compound	symmetry	case	method	result
Sb3Se2	R-3m, rhombohedral	-	PET-OMat-S (machine-learned potential)	formation enthalpy -0.13 eV/atom
beryllium zinc telluride BeZnTe2	P-4m2, tetragonal	+1.5% [001] uniaxial strain, lateral dimensions fixed	r²SCAN	ΔE vs. the undeformed cell 1.441 meV atom⁻¹; uniaxial stress (tension positive) 1.238 GPa